Simulation summary

Calculations on magnesium- and zirconium-codoped wurtzite Al<sub>0.75</sub>Sc<sub>0.25</sub>N, with 4.17% and 4.17% of cation sites occupied, respectively (cell and ions relaxed to zero stress, single Al<sub>32</sub>Sc<sub>12</sub>Zr<sub>2</sub>Mg<sub>2</sub>N<sub>48</sub> SQS cell) with r2SCAN+rVV10 (remark: this method missed its lab check) yield an electromechanical coupling kt² of 18.6 %.
With r2SCAN, we obtain for wurtzite-type Al<sub>0.67</sub>Sc<sub>0.33</sub>N with yttrium substituted on 16.7% of the cation sites ((0001) growth plane, +3% biaxial strain, disorder represented by a single quasi-random Al<sub>24</sub>Sc<sub>16</sub>Y<sub>8</sub>N<sub>48</sub> supercell) (remark: the same calculation in r2SCAN+rVV10 missed its lab check) an electromechanical coupling kt² of 36.6 %.
With PBEsol, we obtain for wurtzite AlN with B on 16.7% of the cation sites (stress-free, one quasi-random Al40B8N48 cell) (remark: the same calculation in r2SCAN+rVV10 missed its lab check) an electromechanical coupling kt² of 5.1 %.
With r2SCAN, we obtain for zinc- and tantalum-codoped wurtzite AlN, with 4.17% and 2.08% of cation sites occupied, respectively (cell and ions relaxed to zero stress, single Al<sub>45</sub>Zn<sub>2</sub>TaN<sub>48</sub> SQS cell) (remark: the same calculation in r2SCAN+rVV10 missed its lab check) an electromechanical coupling kt² of 6.7 %.
With r2SCAN+rVV10, we obtain for wurtzite-type AlN with indium substituted on 8.33% of the cation sites (cell and ions relaxed to zero stress, single Al<sub>44</sub>In<sub>4</sub>N<sub>48</sub> SQS cell) (remark: this method missed its lab check) an electromechanical coupling kt² of 6.2 %.
Calculations on magnesium- and tantalum-codoped wurtzite AlN, with 25% and 12.5% of cation sites occupied, respectively ((0001) growth plane, +1% biaxial strain, disorder represented by a single quasi-random Al<sub>30</sub>Mg<sub>12</sub>Ta<sub>6</sub>N<sub>48</sub> supercell) with r2SCAN (remark: the same calculation in r2SCAN+rVV10 missed its lab check) yield an electromechanical coupling kt² of 19.7 %.
With r2SCAN, we obtain for wurtzite-type Al<sub>0.75</sub>Sc<sub>0.25</sub>N with gallium substituted on 16.7% of the cation sites ((0001) growth plane, -3% biaxial strain, disorder represented by a single quasi-random Al<sub>28</sub>Sc<sub>12</sub>Ga<sub>8</sub>N<sub>48</sub> supercell) (remark: the same calculation in r2SCAN+rVV10 missed its lab check) an electromechanical coupling kt² of 3.9 %.
With r2SCAN, we obtain for wurtzite-type GaN with yttrium substituted on 16.7% of the cation sites ((0001) growth plane, +2% biaxial strain, disorder represented by a single quasi-random Ga<sub>40</sub>Y<sub>8</sub>N<sub>48</sub> supercell) (remark: not checked against measurements) an electromechanical coupling kt² of 8.4 %.
With r2SCAN+rVV10, we obtain for zinc- and titanium-codoped wurtzite GaN, with 25% and 25% of cation sites occupied, respectively (cell and ions relaxed to zero stress, single Ga<sub>24</sub>Zn<sub>12</sub>Ti<sub>12</sub>N<sub>48</sub> SQS cell) (remark: not checked against measurements) an electromechanical coupling kt² of 3.0 %.
With r2SCAN, we obtain for calcium- and hafnium-codoped wurtzite AlN, with 8.33% and 8.33% of cation sites occupied, respectively ((0001) growth plane, +3% biaxial strain, disorder represented by a single quasi-random Al<sub>40</sub>Ca<sub>4</sub>Hf<sub>4</sub>N<sub>48</sub> supercell) (remark: the same calculation in r2SCAN+rVV10 missed its lab check) an electromechanical coupling kt² of 20.3 %.
With LDA, we obtain for wurtzite AlN with Mg on 12.5% of the cation sites and Hf on 12.5% of the cation sites, with the dopants filling adjacent basal planes in turn (stress-free, Al36Mg6Hf6N48 cell) (remark: the same calculation in r2SCAN+rVV10 missed its lab check) an electromechanical coupling kt² of 6.9 %.
With r2SCAN+rVV10, we obtain for zinc- and vanadium-codoped wurtzite AlN, with 8.33% and 4.17% of cation sites occupied, respectively (cell and ions relaxed to zero stress, single Al<sub>42</sub>Zn<sub>4</sub>V<sub>2</sub>N<sub>48</sub> SQS cell) (remark: this method missed its lab check) an electromechanical coupling kt² of 5.8 %.
With LDA, we obtain for w-AlN:B with B at 25% of cation sites, located in every other (0001) cation plane (no applied stress or strain, modeled with an Al<sub>36</sub>B<sub>12</sub>N<sub>48</sub> cell) (remark: the same calculation in r2SCAN+rVV10 missed its lab check) an electromechanical coupling kt² of 6.8 %.
With PBEsol, we obtain for calcium- and zirconium-codoped wurtzite AlN, with 16.7% and 16.7% of cation sites occupied, respectively ((0001) growth plane, -2% biaxial strain, disorder represented by a single quasi-random Al<sub>32</sub>Ca<sub>8</sub>Zr<sub>8</sub>N<sub>48</sub> supercell) (remark: the same calculation in r2SCAN+rVV10 missed its lab check) an electromechanical coupling kt² of 6.8 %.
With r2SCAN, we obtain for Hf-substituted wurtzite Al<sub>0.75</sub>Sc<sub>0.25</sub>N (cation-site fraction 6.25%) with compensating cation vacancies (cation-site fraction 2.08%) ((0001) growth plane, -2% biaxial strain, disorder represented by a single quasi-random Al<sub>32</sub>Sc<sub>12</sub>Hf<sub>3</sub>N<sub>48</sub> supercell) (remark: the same calculation in r2SCAN+rVV10 missed its lab check) an electromechanical coupling kt² of 13.3 %.
With r2SCAN+rVV10, we obtain for Ge-substituted wurtzite Al<sub>0.67</sub>Sc<sub>0.33</sub>N (cation-site fraction 6.25%) with compensating cation vacancies (cation-site fraction 2.08%) (cell and ions relaxed to zero stress, single Al<sub>28</sub>Sc<sub>16</sub>Ge<sub>3</sub>N<sub>48</sub> SQS cell) (remark: this method missed its lab check) an electromechanical coupling kt² of 20.9 %.